amorphous indium-zinc oxide (2:1 In:Zn), In atom (bonded to 6 O; 4.00 Å from the defect) at an O vacancy (charge +2; the missing O was bonded to 3 In; nearest metals In at 2.0 Å, In at 2.5 Å, In at 3.4 Å, In at 3.5 Å and In at 3.7 Å) by LAK on r²SCAN geometries (remark: such values missed their lab check, which had only other elements; a learned potential made the glass; the sign means little, as η is near 1) => ¹¹⁵In NMR quadrupolar coupling parameter C_Q 171 MHz
Ag in place of one Si atom in the top plane of the Si/Ti-terminated C54-TiSi2(131) surface, axes a < b < c by rev-vdW-DF2 (remark: this method missed its lab check on pure metals) => Ag_Si defect formation energy with chemical potentials from solid Ag and solid Si 1.01 eV, solute segregation energy (zero at the corresponding site 4.6 Å deep, negative where this site is more stable) -1.22 eV
subsurface interstitial H under the stepped Ir(211) surface, the most weakly bound atom of an adsorbed layer of 15.1 H atoms/nm² (11 per cell), with the others left on the surface, most stable site up to 2.15 Å deep by r²SCAN+rVV10 on rescaled rev-vdW-DF2 geometries (remark: the same calculation in rev-vdW-DF2 missed its lab check on pure metals) => energy relative to the adsorbed state H* 1.41 eV
bond scission in Ni(CH2CHCH2)2* to give Ni(CH2CHCH2)* and CH2CHCH2* on Si-terminated NiSi2(111) with a pre-existing Cl adlayer of 7.8 atoms per nm², 1.15 nm² surface supercell by harmonic transition-state theory on RPBE//rev-vdW-DF2 (remark: it may split as it lands; the surface itself rearranges; the layer rearranges into a higher form than its reference, and a lower one may exist; may be too fast, as any rise to the separated fragments isn't counted) => log10 of the forward rate constant in s⁻¹ at 200 °C -11.7, log10 of the forward rate constant in s⁻¹ at 300 °C -7.8, log10 of the forward rate constant in s⁻¹ at 400 °C -4.9
boron nitride (BN) [F-43m], H_i-V_B, charge 0, spin 1, about C3v symmetry, nucleus: B with 4 N at 1.53 to 1.58 Å, 1.53 Å from the atom with the most spin, mean of 6 alike by HSE06 (remark: in a test radical the isotropic part was over 25% off the all-electron value) => smallest-magnitude principal value of the ¹¹B hyperfine tensor -4.38 MHz, boron-11 HFC principal value (second largest in magnitude) -8.20 MHz, ¹¹B principal hyperfine component A_zz (largest in magnitude) -8.96 MHz, core contribution to A_iso(¹¹B) 0.58 MHz
amorphous In-Ga-Zn-O (In:Ga:Zn = 10:1:1), O atom (bonded to 3 In; 3.36 Å from the defect) at an O vacancy with one H 3.6 Å away (charge -1; as H on metal; the missing O was bonded to 3 In and 1 Zn; the metals nearest to the vacant site are In at 1.7 Å, In at 2.0 Å, In at 2.3 Å, In at 3.5 Å and In at 3.9 Å) by LAK on r²SCAN geometries (remark: such values missed their lab check; a learned potential made the glass; it may ionize in a larger cell; metals trap two of the electrons, and in HSE06 such forms are almost never as stable as charge +1) => ¹⁷O C_Q 5.52 MHz
Sn-doped AlP (F-43m, 7.6×10²⁰ cm⁻³, 3.12% of Al sites substituted), neutral dopants arranged periodically, fixed undoped r2SCAN cell, without spin-orbit interaction by r²SCAN (remark: not checked against measurements) => Fermi energy above the conduction band edge for jellium doping of the pure host to the same electron density 0.353 eV
gaseous AsMe2(NHtBu), name: (tert-butylamino)dimethylarsine by ωB97X-D3(BJ) => charge on the As atom from Hirshfeld population analysis (HPA) 0.22 e, least positive Hirshfeld (stockholder) charge on one coordinated methyl group -0.07 e, most positive Hirshfeld partial charge among the CH3 ligands -0.05 e, Hirshfeld charge of the NHtBu ligand -0.11 e
otherwise H-terminated Ge(110), reaction GeH3* + H* → GeH2* + H2(g) (elimination from an adsorbed fragment; the group's H leaves with the other site's H) at two bonded surface atoms (Ge-GeH3 and Ge-H), surface cell area 1.36 nm² by transition-state theory on r²SCAN+rVV10 (remark: not checked against measurements) => log10 of the rate coefficient for crossing the barrier, in s⁻¹, at 300 °C -3.5, log10 of the rate coefficient for crossing the barrier, in s⁻¹, at 400 °C -1.0, log10 of the rate coefficient for crossing the barrier, in s⁻¹, at 500 °C 0.8
titanium (Ti) [P63/mmc], point defect Ni_i by RPBE on r²SCAN geometries (remark: not checked against measurements) => dissolution energy of Ni, referenced to bulk Ni 1.20 eV
Al3Ni2 [P-3m1], D513, tensile strain along [2-1-10], remaining stresses relaxed by r²SCAN => effective elastic modulus of the slowest sound wave at tensile strain ε = 12.5% 34.4 GPa, effective elastic modulus of the slowest sound wave at tensile strain ε = 15% 27.8 GPa
Al-substituted N site in an a-ZrO2 stack with TiN(001) electrodes on both sides and 5.2 more O per square nanometre, z = 1.8 Å from the electrode's outer plane, interface 1, 5 Ti coordination, 8.6×10¹³ cm⁻² by r²SCAN (remark: one site in one model; the defect moves or rebonds away from this site; includes another atom's leaving its site) => shortest interatomic distance from the Al atom to a bonded neighbor, O 1.780 angstrom, atoms-in-molecules (AIM) net charge on the aluminum atom 2.58 e
Mn_Co substitutional defect at the Σ5 (310)[001] symmetric tilt GB in CoSi2 (fluorite), solute on the Co site 1.1 Å away from the interface plane, boundary area of 0.89 nm² per solute atom by r²SCAN (remark: not checked against measurements) => E_seg vs. substitutional solute in bulk CoSi2 (E_seg < 0: segregation favored) -0.61 eV
the aqueous cleavage of the Si-Si bond of SiH(SiH3)F-SiH3 (a cluster model of silicon) by OH⁻ with N(CH3)4⁺, 3 further explicit waters, etchant at 1 mol/L, its parts already together, associative path by r²SCAN-D4/SMD//B3LYP-D4 (remark: this method missed its lab check; no saddle was found, so a constrained structure stands in for it; in ωB97M-V/SMD it lies below a neighboring minimum, so is no barrier from that side) => free energy of TS1 (Si–O formation with H transfer) relative to the isolated reactants at 25 °C 27.9 kJ mol⁻¹
fivefold site of ScF3(100), reaction Sc* + 3 F* + 2 HI(g) → Sc vacancy + ScFI2(g) + 2 HF(g) at a top Sc atom (originally bonded to 5 F), surface unit cell of 1.62 nm² by RPBE//r²SCAN+rVV10 (remark: r2SCAN+rVV10 missed its lab check on which materials etch; includes a rearrangement of the surface; the vacancy's form may be peculiar to r2SCAN+rVV10) => overall reaction energy per atom removed 5.11 eV
Si(100)-(2×1):Br with one Br per dimer Si atom, one impact of a neutral 5 eV H atom, polar angle 0°, aim 0.1 Å from highest Si, trajectory clearing Br at 2.1 Å above the top by 0.77 Å and Si at the top by 0.10 Å, T_slab = 0 K by r²SCAN (remark: not checked against measurements; a longer run might end differently; one trajectory, not a mean) => long-term energy change, relaxed H-bearing slab and sputtered species at rest, relative to the intact slab plus the free H projectile -0.74 eV